r2SCAN+rVV10 run on β-Si3N4(0001) with 6.0 NH2 and 6.0 NH per nm², reaction N-GaMe2* + NH3 → N-GaMe(NH2)* + CH4 (co-reactant's ligand exchange; following N-H* + GaMe3 → N-GaMe2* + CH4; the grafted Ga is bonded to one N and one NH2 of the surface), 1.50 nm² cell finished: Ga–N distance for the bond formed in the reaction, in the product = 1.92 Å, H–N distance for the bond formed in the reaction, in the product = 1.02 Å
r2SCAN+rVV10 run on otherwise H-covered InN(0001), reaction GaH(g) + NH2* → NH(GaH2)* (insertion in a surface bond) at a surface In atom, H on three top atoms in four, a neighbouring In bears H, 1.30 nm² cell (remark: the surface rearranged as it relaxed) finished: Ga–N distance for the bond formed in the reaction, in the product = 1.83 Å, Ga–H distance for the bond formed in the reaction, in the product = 1.81 Å
r2SCAN+rVV10 run on H-covered GaN(000-1), reaction GaCH3(g) + H* → GaH(CH3)* (insertion in a surface bond) at a surface N atom, H on three top atoms in four, 1.05 nm² cell finished: Ga–N distance for the bond formed in the reaction, in the product = 2.07 Å, Ga–H distance for the bond formed in the reaction, in the product = 1.57 Å